{"formula": "dissociation of adsorbed CH2CCCCH2 into adsorbed CH2CCCCH and H on the Co/Si-terminated CoSi2(110) surface", "xc": "harmonic transition-state theory on RPBE//rev-vdW-DF2", "log10(k1/s⁻¹), forward step, T = 200 °C": 5.9, "log10(k1/s⁻¹), forward step, T = 300 °C": 7.1, "log10(k1/s⁻¹), forward step, T = 400 °C": 8.0, "log10 of the site-normalized backward rate constant in s⁻¹ at unit coverages, 300 °C": 9.1, "log10 of the reactive sticking probability at 300 °C": 0.0}
{"formula": "Ru", "sg": "P6_3/mmc, hexagonal", "case": "Ru-site V at an ⟨a⟩ edge dislocation of the prismatic slip system, Burgers vector 1/3⟨11-20⟩, line along [0001], glide plane (1-100), one defect per 8.5 Å of line", "xc": "RPBE on PBEsol geometries", "remark": "the same calculation in r2SCAN missed its lab check in other metals", "binding energy to the dislocation (positive = attractive) [eV]": 0.47}
{"formula": "Y:ZrO2 in the antipolar Pbca phase, 6.25 cation% Y, with compensating V_O on 1.56% of O sites", "case": "clamped to the polar phase's (111) plane at -3% biaxial strain, in its own lowest orientation, one quasi-random Zr30Y2O63 cell", "xc": "DFT (PBEsol)", "remark": "not checked against measurements", "shortest axis of the pseudocubic unit cell [angstrom]": 4.988, "bpc (apc ≤ bpc ≤ cpc) [angstrom]": 5.049, "longest pseudocubic lattice parameter [angstrom]": 5.200}
{"formula": "methylated a-SiO2 slab modeling SiOCH, bearing 2.8 Si-CH3 groups and 1.4 OH groups per nm²", "case": "reaction O-H* + Ru(tmm)(CO)3 → O-Ru(CO)3(tmm·H)* (Ru(tmm)(CO)3 = tricarbonyl(trimethylenemethane)ruthenium) at a full inhibitor layer of butanoic acid (bound by nPrCOOH + OH* → C4H7O2* + H2O; 0.7 per nm²), 1.45 nm² cell, gas at 10 Pa", "xc": "transition-state theory on ωB97M-V//r2SCAN+rVV10", "remark": "not checked against measurements; one patch of a glass that a learned potential made; the product can fall back, so it assumes a further step that takes 1 s; the slab may have a lower form; with estimated vibrations", "common logarithm of the net per-site reaction rate in s⁻¹ at 150 °C, competition from other reactions ignored": -27.1, "common logarithm of the net per-site reaction rate in s⁻¹ at 250 °C, competition from other reactions ignored": -24.1, "common logarithm of the net per-site reaction rate in s⁻¹ at 350 °C, competition from other reactions ignored": -22.4}
{"formula": "product complex of the gas-phase protolysis Rh(acac)(cod) + HI → Rh(cod)I + Hacac", "case": "singlet; Hacac: acetylacetone (enol), acac: acetylacetonate, cod: 1,5-cyclooctadiene", "xc": "PW6B95-D3(BJ)//ωB97X-D3(BJ)", "remark": "not checked against measurements", "enthalpy change from the free reactants at 298 K [kJ mol⁻¹]": -72.8}
{"formula": "interstitially incorporated Cu in amorphous La2Si2O7", "case": "mean over cells' lowest sites", "xc": "DD-PBE0 on r2SCAN geometries", "remark": "not checked against measurements; a learned potential made the glass", "(+1/+2) thermodynamic transition level above the valence band edge [eV]": 3.38, "(−1/+1) thermodynamic transition level above the valence band edge [eV]": 5.18}
{"formula": "β-Si3N4(0001) (surface coverage per nm²: 6.0 Cl, 6.0 NH)", "case": "reaction Mo(CO)6 → Mo(CO)5* + CO, 1.50 nm² cell", "xc": "rev-vdW-DF2//r2SCAN+rVV10", "remark": "not checked against measurements", "ΔE, separated reactants → adsorbed products [eV]": 0.93, "energy of the separated products relative to the separated reactants [eV]": 1.05, "desorption energy E_des of the gas-phase product [eV]": 0.12}
{"formula": "Si44N62H26 model of a-SiN:H with 20% hydrogen content", "case": "reaction Si-N + NH3 → Si-NH2 + H-N of one molecule with one Si-N bond, at one 1.79 Å bond picked for a low transition state and for a low product, with the attacked Si bonded to 1 H and 3 N, and the leaving N to 1 H and 2 Si at angles of 109° and 136° to the bond", "xc": "rev-vdW-DF2 on r2SCAN+rVV10 geometries", "remark": "barely checked against measurements; the glass is a bond-switching model; probably about 0.2 eV too low, to judge by coupled cluster on molecules", "activation energy relative to the molecule's lowest-energy state next to the bond [eV]": 0.74}
{"formula": "Al vacancy on Al-terminated D023 Al3Zr(112)", "case": "ideal cut, lowest-energy termination", "xc": "RPBE", "remark": "the same calculation in r2SCAN missed its lab check on pure metals' adatoms", "migration energy along [-110] [eV]": 0.59, "diffusion activation energy parallel to [-110], including the defect formation energy, for the stoichiometric crystal at 300 °C [eV]": 1.76}
{"formula": "pair of neutral N and Y atoms in vacuum", "case": "lowest electronic state found, spin-unrestricted", "xc": "scalar-relativistic MP2", "remark": "unlike r2SCAN's", "2M_S at R = 0.7 Å": 0.00, "2M_S at R = 0.8 Å": 0.00}
{"formula": "Σ49 (9-14)[11-2] symmetric tilt grain boundary in bcc W", "xc": "LAK + Landauer transport", "remark": "the same calculation in r2SCAN missed its lab check", "areal resistance [fΩ m²]": 1.81, "mean probability of electron backscattering at the interface [%]": 57.7, "G/A (Landauer) [×10¹⁵ S/m²]": 0.3183}
{"formula": "perfect crystal of fcc Cu", "case": "pulled normal to (111) at 0 K with the lateral lattice held and no shear, in its smallest cell, which allows no slip, tension positive", "xc": "DFT (PBEsol)", "σn at ε = 18% [GPa]": 25.1, "σn at ε = 21% [GPa]": 25.9, "σn at ε = 24% [GPa]": 25.9, "σn at ε = 24.75% [GPa]": 25.8, "σn at ε = 25.5% [GPa]": 25.7, "σn at ε = 27% [GPa]": 25.3}
{"formula": "hydroxylated m-HfO2(001) surface at a bridging OH coverage of 7.6 nm⁻²", "case": "band of the antisymmetric Hf-O stretch of O bonded to three Hf (mixed with the bend of OH bonded to three Hf; skeletal bend at Hf bonded to three Cl and three O; the 2nd highest in wavenumber of 3 such; one mode per cell) at the reacting site after the step O-H* + HfCl4 → O-HfCl3* + HCl, 1.1 nm² cell", "xc": "DFT (PBEsol)", "remark": "not checked against measurements; the product may have lower forms; less sure, as it couples to atoms that were held", "out-of-plane IR intensity per cell [km/mol]": 1.2}
{"formula": "HfO2:Mg (Pca2₁, 3.12% cation-site substitution, 1.56% of O sites vacant for charge balance)", "case": "stress-free, one quasi-random Hf31MgO63 cell, uniform polarization reversal through the tetragonal structure", "xc": "DFT (LDA)", "remark": "not checked against measurements", "polarization reversal barrier [meV per formula unit]": 59.9, "energy difference between the reversed and initial states at fixed dopant positions [meV per formula unit]": 9.0, "c-axis spontaneous polarization, half the polarization change on switching [μC cm⁻²]": 52.8}
{"formula": "gaseous OF", "case": "name: oxygen monofluoride", "xc": "ωB97M-V//ωB97X-D3(BJ)", "IE_ad [eV]": 12.68, "adiabatic electron affinity [eV]": 2.19}
{"formula": "elementary step MoOCl4* → MoCl4* + O* on H-covered Mo(110) with 10.7 preadsorbed H atoms per nm²", "case": "1.12 nm² cell", "xc": "harmonic transition-state theory on r2SCAN+rVV10//rev-vdW-DF2", "remark": "the same calculation in rev-vdW-DF2 missed its lab check on clean surfaces' barriers; the layer rearranges into a higher form than its reference, and a lower one may exist; no saddle, as the path falls straight to the products; may be too fast, as any rise to the separated fragments isn't counted", "log10(sr) at 300 °C, with sr the reactive sticking coefficient without blocking by the layer": 0.0}
{"formula": "exit-channel complex of the gas-phase MoO2Cl2 + SiH(CH3)3 → MoH(O)2Cl + SiCl(CH3)3 ligand exchange", "case": "singlet", "xc": "PW6B95-D3(BJ)//ωB97X-D3(BJ)", "remark": "not checked against measurements", "enthalpy change from the free reactants at 298 K [kJ mol⁻¹]": -10.4}
{"formula": "amorphous InGaZnO4", "case": "In atom (bonded to 6 O; 3.79 Å from the defect) at interstitial H (charge +1; as a hydroxyl; nearest metals In at 2.4 Å, In at 2.6 Å, Ga at 2.9 Å, In at 3.0 Å and Ga at 3.1 Å)", "xc": "DFT (r2SCAN)", "remark": "not checked against measurements; a learned potential made the glass; without the cell's charged background, about 0.2 eV higher per unit of positive charge; with the core hole its sign may differ", "ΔEB(In 1s, initial state) with respect to the pristine-film In average [eV]": 0.07, "In 1s BE shift (initial state only, same atom, defective minus pristine) [eV]": 0.09}
{"formula": "electron-induced dipolar dissociation of gaseous W(OH)2 into W(OH)⁺ and OH⁻", "xc": "PBE0-D3(BJ)//ωB97X-D3(BJ)", "remark": "not checked against measurements; a ground state's spin is unsure", "thermodynamic threshold energy at 0 K [eV]": 10.87}
{"formula": "Cl-passivated Si(001)-(2×1)", "case": "neutral C atom on Si's site, 2.36 nm² cell", "xc": "RPBE//r2SCAN+rVV10", "remark": "r2SCAN+rVV10 missed its lab check", "segregation energy from the ninth to the sixth atomic layer, negative if favourable [eV]": -0.03}
{"formula": "amorphous Ga-Zn oxide (Ga:Zn = 5:1)", "case": "Ga atom (bonded to 5 O at 1.83 to 2.15 Å), defect-free, quenched sample 1", "xc": "r2SCAN with semicore states", "remark": "such values missed their lab check; a learned potential made the glass", "C_Q(⁷¹Ga) [MHz]": -21.0}
{"formula": "fluorinated bixbyite In2O3(111) with 3.4 F/nm²", "case": "reaction In* + 3 F* + 3 SiBr4(g) → In vacancy + InBr3(g) + 3 SiFBr3(g) at a top In atom (originally bonded to 3 O and 3 F), 1.78 nm² cell", "xc": "r2SCAN+rVV10", "remark": "this method missed its lab check on which materials etch", "total reaction energy per atom removed [eV]": 2.50}
{"formula": "amorphous In-Ga-Zn oxide (In:Ga:Zn = 1:4:1)", "case": "O atom (bonded to 1 In and 3 Ga; 2.84 Å from the defect) at an O vacancy (charge 0; the missing O was bonded to 3 Ga; nearest metals Ga at 1.6 Å, Ga at 1.7 Å, Ga at 2.4 Å, Ga at 2.8 Å and Ga at 3.2 Å)", "xc": "DFT (r2SCAN)", "remark": "such values missed their lab check; a learned potential made the glass", "¹⁷O C_Q [MHz]": -1.11, "asymmetry parameter η of the electric field gradient tensor": 0.42}
{"formula": "gaseous GaMe(AsH3)", "case": "name: (arsine)(methyl)gallium", "xc": "ωB97X-D3(BJ)", "Hirshfeld charge on Ga [e]": 0.14, "Hirshfeld charge on the CH₃ ligand [e]": -0.26, "Hirshfeld charge on the arsine ligand [e]": 0.12}